Simulation summary

GaHf3N2 (P63/mmc); DFT-r2SCAN; net magnetic moment 0.0 μB per atom
Mo<sub>4</sub>FeB<sub>3</sub> (No. 140), (112) slab; DFT-r2SCAN; surface energy 3.2 J/m²
calcium azide (Ca(N<sub>3</sub>)<sub>2</sub>) (No. 70); DFT-r2SCAN; shear modulus 26 GPa; Young's modulus 67 GPa
Cu<sub>5</sub>In (No. 189), (10-12) slab; DFT-r2SCAN; work function 4.4 eV
NaErMo<sub>2</sub>O<sub>8</sub> (No. 82), (112) slab; DFT-r2SCAN; surface energy 0.6 J/m²
NbGeSb (P4/nmm), (001) surface; DFT-r2SCAN; work function 5.0 eV
CaPdSi (No. 14); DFT-r2SCAN; spread of the superconducting gap over the Fermi surface in r2SCAN, with any correction for spin-orbit coupling 57 %; London penetration depth without defects in r2SCAN, with any correction for spin-orbit coupling 84 nm; coherence length without defects in r2SCAN, with any correction for spin-orbit coupling 293 nm; product of λ and the phonons' mean square energy in r2SCAN, with any correction for spin-orbit coupling 208 meV²; logarithmic mean energy of the phonons that couple in r2SCAN, with any correction for spin-orbit coupling 14.0 meV
chalcopyrite CuBSe<sub>2</sub> (No. 122); AMSET without the carriers' screening of phonons (r²SCAN's bands fitted to HSE06's, with spin-orbit coupling); mobility of holes at 600 K by AMSET 99 cm²/(V s); peak power factor with holes at 600 K by AMSET 25.0 μW/(cm K²); Seebeck coefficient with 10¹⁹ holes per cm³ at 600 K by AMSET 355 μV/K; peak figure of merit with holes at 600 K for an assumed lattice 0.66; mobility of holes at 600 K by AMSET along the second-best axis 92 cm²/(V s); rate at which polar phonons scatter holes in the pure crystal at 600 K 27.9 per ps